DFT results

formula  space group  case  functional  remark  result  expt.
orthorhombic Ir3Fe3Cu2  Cmmm  biaxially strained by -3.6% in the (001) plane  OFR2  -  net spin moment 1.14 μB per atom  -
LaCuO3  Pm-3m  at 16 GPa  HSE12s  -  average DOS within approximately ±0.2 eV of the Fermi level 0.163 states/eV per atom  -
rhombohedral CS14  R-3m  -  r2SCANh  -  calculated band gap 3.43 eV  -
tetragonal Mn2Fe3Pt5  P4/mmm  -  PBEsol  not the ground state  transverse acoustic velocity vT in polycrystalline form 2.501 km s⁻¹; Debye characteristic temperature from elastic data 347.2 K  -
CaScS2  R-3m  -  HSE12s  -  Debye characteristic temperature from elastic data 525.9 K  -
trigonal VSi7C8  P3m1  -  PET-OMat-S (machine-learned potential)  -  modulus of rigidity (Hill average) 142.9 GPa; Young's modulus E in the Hill approximation 348.1 GPa; elastic constant C11 436.9 GPa; elastic constant C12 106.5 GPa; elastic constant C13 72.34 GPa; elastic constant C33 474.3 GPa  -
hexagonal BaPt3Cu2  P6/mmm  uniaxial [0001] strain of +2.4%, laterally clamped  HSE06  -  calculated band gap 0.00 eV  -
CuBSSe  Cc  -  HSE06  -  cell parameter a 7.327 angstrom; lattice parameter b 7.326 angstrom; unit-cell parameter c 5.816 angstrom; volumetric mass density 4.970 g/cm3; average nearest-neighbor distance 2.058 angstrom; conventional unit cell angle β 127.5 °  -
tetragonal Cu2SrSnSe4  I-42m  under 4 GPa pressure  r2SCAN  -  volume 23.0 Å³ per atom  -
tetragonal Sn3PtNi12  P4/mmm  -  optPBE-vdW  -  net spin moment 0.06 μB per atom  -
tetragonal CaPdMg6  P4/mmm  -  rMGGAC  -  spectral reflectance at 589 nm 76.18 %; n(589 nm) 0.952; extinction coefficient at 589 nm 3.489; n(193 nm) 0.445; extinction coefficient at 193 nm 1.305  -
orthorhombic AgScInAl  Pmmm  uniaxial strain ε = +1.5% along [010]  PBEsol  -  volume 19.0 Å³ per atom  -
ZrWS3Se  Pm  +4.5% uniaxial strain along [001]  HSE06  -  average DOS within approximately ±0.2 eV of the Fermi level 0.293 states/eV per atom  -
tetragonal HfPdMn  I4mm  -  PET-OMat-S (machine-learned potential)  not the ground state  elastic constant C44 65.73 GPa; Poisson's ratio (Hill) 0.325; speed of sound (longitudinal, polycrystalline) 3.911 km s⁻¹; transverse acoustic velocity vT in polycrystalline form 1.990 km s⁻¹; Debye characteristic temperature from elastic data 259.9 K  -
HgBe3S3Te  P3m1  -  ωB97X  -  calculated direct gap Eg,dir 5.832 eV  -
In2GaSb3  C2/c  -  PBEsol  -  E_form 0.02 eV atom⁻¹  -
Mo2Cr3C2  C2/m  +2.4% uniaxial strain along [100], other dimensions held  r2SCAN  -  E_strained − E_unstrained 8.189 meV atom⁻¹; uniaxial tensile stress (negative in compression) 10.34 GPa  -
Pd3WSe5  R3  -  HSE06  doubtful: it includes the strain energy of another functional's geometry  E_form -0.05 eV atom⁻¹  -
triclinic In2Ga2B4AsP7  P1  ordered, space group P1, 25% unlike pairs  r2SCAN  -  energy difference ΔE with respect to the P1 arrangement having 32% dissimilar-atom pairs 23.57 meV atom⁻¹  -
rhombohedral CdAl2SiO6  R3  -  PBEsol  -  E_form -2.49 eV atom⁻¹  -
In2Hf2O7  C2/m  on the lattice of Ga2Hf2O7  evGW0@PBEsol  -  calculated direct gap Eg,dir 3.195 eV  -
Ba2TlPCl2  P-6m2  +4.5% biaxial strain in the (0001) plane  r2SCAN  -  electron band mass 0.41 m₀  -
monoclinic FeO2Cl  C2/m  -  HSE06  -  calculated band gap 1.55 eV  -
tetragonal Mn2Ru3Pt2Ni3  P4/mmm  -  r2SCAN  doubtful; without LO-TO splitting  highest Γ-point phonon frequency 255 cm⁻¹  -
tetragonal CdB2O4  I4/m  -  HSE06  -  calculated band gap 4.31 eV  -
tetragonal MgCo4Zn3  P4/mmm  -  MACE-MPA-0 (machine-learned potential)  doubtful: it relaxed to a cell whose proportions differ from the given one's by over 8%; without LO-TO splitting  highest Γ-point phonon frequency 323 cm⁻¹  -
tetragonal HfTiN2O  I4mm  -  HSE06  -  B0 177 GPa  -
Ca3N2  P63/mmc  -  HSE06  -  cell parameter a 3.985 angstrom; unit-cell parameter c 13.85 angstrom; volumetric mass density 2.584 g/cm3; average nearest-neighbor distance 2.377 angstrom  Ca3N2 (α, Ia-3): density = 2.67 g/cm³ (X-ray)
rhombohedral Hf3SnO8  R-3m  under 15 GPa pressure  r2SCAN  -  directional harmonic mean hole mass ⟨1/mh*⟩⁻¹ 0.883 m₀  -
hexagonal CoNi5  P-62m  -  r2SCAN  without LO-TO splitting  highest Γ-point phonon frequency 290 cm⁻¹  -
VNi2Ge  P21/m  -  BEEF-vdW  -  calculated band gap 0.00 eV  -
V4W3  I4/mmm  +2.4% shear strain between [110] and [001]  r2SCAN  -  average DOS within approximately ±0.2 eV of the Fermi level 0.985 states/eV per atom; E_strained − E_unstrained -0.064 meV atom⁻¹; shear stress 0.360 GPa  -